Computed values

PBEsol+D3 run on AsTe2 [No. 12] (remark: doubtful: it includes the strain energy of another functional's geometry) finished: formation energy = 0.06 eV per atom
r2SCAN meta-GGA run on SrScAgSe3 [Cmcm] finished: formation energy = -1.61 eV per atom
r2SCAN+D3(BJ)-ATM run on NbTi2Se6 [No. 148] finished: formation energy = -1.18 eV per atom
LAK run on CaZrSb [P4/nmm] (remark: doubtful: it includes the strain energy of another functional's geometry) finished: formation energy = -0.78 eV per atom
GGA-PBEsol run on Na7LiS4 [No. 6] finished: formation energy = -1.08 eV per atom
optB88-vdW run on ScMoV4 [F-43m] finished: formation energy = 0.09 eV per atom
SevenNet-l3i5 (machine-learned potential) run on ScHfN [P-6m2] finished: formation energy = -1.18 eV per atom
GGA-PBEsol run on In2AlGaTe2Se2 [No. 1] finished: formation energy = -0.40 eV per atom
r2SCAN+D3(BJ) run on Ga3AlAs3Sb [No. 160] (remark: doubtful: it includes the strain energy of another functional's geometry) finished: formation energy = -0.38 eV per atom
HSE06+D3(BJ) run on Hf2TiSSe5 [No. 156] finished: formation energy = -1.50 eV per atom
GGA-PBEsol run on TiMoSi2 [No. 25] finished: formation energy = -0.47 eV per atom
GGA-PBEsol run on InGa3PSb2As [Pmm2] finished: formation energy = -0.16 eV per atom
MACE-MPA-0 (machine-learned potential) run on AcCuTeO6 [No. 149] finished: formation energy = -1.79 eV per atom
r2SCAN meta-GGA run on MgY2ScAs [No. 123] finished: formation energy = -0.51 eV per atom
PET-MAD-S 1.6 (machine-learned potential) run on Pd8Al [No. 139] finished: formation energy = -0.32 eV per atom
r2SCAN meta-GGA run on Nb2Ge [No. 129] finished: formation energy = -0.43 eV per atom
r2SCAN meta-GGA run on SnPb4S2Se3 [No. 44] finished: formation energy = -0.62 eV per atom
GGA-PBEsol run on Hg5S3Te2 [No. 160] finished: formation energy = -0.14 eV per atom
PBEsol+D3 run on CaGaPO [No. 156] finished: formation energy = -1.69 eV per atom
RPA@r2SCAN run on T′-lanthanum cuprate [No. 139] finished: formation energy = -2.79 eV per atom
MACE-MPA-0 (machine-learned potential) run on IrRh3P4S4 [No. 146] finished: formation energy = -0.73 eV per atom
r2SCAN+D3(BJ)+SOC run on Mg2SeTe [No. 122] finished: formation energy = -1.23 eV per atom
DFT-LDA run on Hf2ZrN [Immm] (remark: doubtful: it includes the strain energy of another functional's geometry) finished: formation energy = -1.19 eV per atom
HSE06 hybrid DFT run on BaCu2P2 [No. 139] (remark: doubtful: it includes the strain energy of another functional's geometry) finished: formation energy = -0.54 eV per atom
GGA-PBEsol run on In2Se (indium(I) selenide) [No. 164] finished: formation energy = -0.29 eV per atom
rev-vdW-DF2 run on HfTa2 [P-6m2] finished: formation energy = 0.25 eV per atom
rev-vdW-DF2 run on HfNbCSn [No. 187] finished: formation energy = -0.66 eV per atom
DFT-LDA run on HfPtSi [P63mc] finished: formation energy = -1.07 eV per atom
r2SCAN meta-GGA run on Na6OTe2 [No. 225] finished: formation energy = -1.15 eV per atom
HSE06 hybrid DFT run on BaPt4Cd [F-43m] finished: formation energy = -0.57 eV per atom
r2SCAN+rVV10 run on VMoSSe3 [No. 156] finished: formation energy = -0.87 eV per atom
GGA-PBEsol run on MgAuCuSn [F-43m] finished: formation energy = -0.17 eV per atom